PBEsol+DMFT gives a neutral O vacancy (site 2 of 5) in MgCrO4 (C2/m) (24-atom cell) a max. long-lived d moment (PM state) of 2.055 μB and a maximum equal-time d-shell moment of 2.443 μB.

r2SCAN meta-GGA gives SrRhO6I (P312) an average electron effective mass of 0.95 m0.

mBEEF predicts that a (110)-oriented CrB-type GeY surface (Cmcm) (15.8 Å slab) has a density of states within about 0.2 eV of the Fermi energy of 0.604 states/eV per atom.

r2SCAN+rVV10 gives substitutional As on the Se site (AsSe) (site 1 of 5) in monoclinic ordered NbMoS1.5Se2.5 (Cm) (1/15 substitution) an energy of substitution of 1.57 eV.

DFT (PBEsol) gives hexagonal Ba2CuZn (P63/mmc) a density of states within about 0.2 eV of the Fermi energy of 0.833 states/eV per atom, a modulus of rigidity (Hill average) of 6.57 GPa, a Hill Young's modulus E_H of 17.35 GPa, an elastic modulus C11 of 35.35 GPa, an elastic modulus C12 of 19.98 GPa and an elastic modulus C13 of 7.93 GPa.

r2SCAN+rVV10 gives the (010) surface of Cd4HgS4Se (Cm) (4.2 Å film) an ionization potential (IP) of 6.04 eV.

DFT (PBEsol) gives the (010) surface of BaScAuS3 (P21/m) (9.8 Å film) a specific surface energy of 0.55 J/m2.

HSE06 hybrid DFT gives the (100) surface of Ta2WB2 (P4/mbm) (15.2 Å film) (remark: doubtful: it includes the strain energy of another functional's geometry) a specific surface energy of 4.13 J/m2.

HSE06+D3(BJ) predicts that monoclinic MoS4Ta (Pc) has a theoretical band gap of 0.00 eV.

PET-OMat-S (machine-learned potential) predicts that the (010) surface of Hf5C4N (Immm) (6.9 Å film) has a specific surface energy of 1.67 J/m2.

r2SCAN meta-GGA gives Mg2Co2Si (P4/mbm) a volume of 14.0 Å³ per atom.

r2SCAN meta-GGA gives a neutral Al-site vacancy (VAl) (next to 10 Al and 2 Ni) in orthorhombic Al3Ni (Pmmm) (32-atom supercell) an avg. 1NN radial relaxation around the defect (+ outward, − inward) of -0.044 angstrom and a displacement d_max of the most displaced host atom of 0.137 angstrom.

r2SCAN meta-GGA predicts that a (010)-oriented monoclinic ordered In0.2Ga0.8As0.2Sb0.8 surface (Cm) (6.5 Å slab) has a conduction band minimum below the vacuum level of 4.55 eV.

PET-OMat-S (machine-learned potential) gives a (100)-oriented tetragonal GaRhV2 surface (I4/mmm) (6.2 Å slab) a specific surface energy of 2.04 J/m2.

r2SCAN+D3(BJ) predicts that Ru substituting for Nb in AuNbS3 (P21/m) (1 in 6) has a theoretical HOMO-LUMO gap of 0.000 eV.

rVV10 predicts that Se substituting for As in TeAsI (C2/m) (1 in 12) (remark: doubtful) has an energy of substitution of 0.73 eV.

rVV10 predicts that rhombohedral C2CaF6O6S2 (R-3) (remark: doubtful) has a reciprocal of the direction-averaged inverse hole effective mass of 5.271 m0.

HSE06 hybrid DFT gives HgGe2Se2Te (Cm) a theoretical band gap of 0.00 eV.

r2SCAN+rVV10 predicts that a (100)-oriented tetragonal LaPt2ScZn surface (I-4m2) (8.1 Å slab) (remark: doubtful: it includes the strain energy of another functional's geometry) has a specific surface energy of 1.45 J/m2.

DFT (PBEsol) predicts that tetragonal Ge2MoTi2Zr (P4mm) has a density of states within about 0.4 eV of the Fermi energy of 0.667 states/eV per atom, a modulus of rigidity (Hill average) of 70.39 GPa, a Hill Young's modulus E_H of 184.1 GPa, an elastic modulus C11 of 214.2 GPa, an elastic modulus C12 of 152.9 GPa and an elastic modulus C13 of 99.71 GPa.

DFT (PBEsol) gives a (010)-oriented orthorhombic AlNbO4 surface (P21212) (9.9 Å slab) a conduction band minimum below the vacuum level of 4.25 eV.

r2SCAN meta-GGA gives hexagonal Al2P2Sr (P63/mmc) a theoretical widest DOS gap near the Fermi level E_F of 0.372 eV and a theoretical HOMO-LUMO gap of 0.372 eV.

optB88-vdW gives TiIrPt (P63/mmc) a density of states within about 0.2 eV of the Fermi energy of 0.648 states/eV per atom.

SOGGA gives a (110)-oriented Heusler AlPd2Ti surface (10.9 Å slab) a work function Φ of 4.29 eV.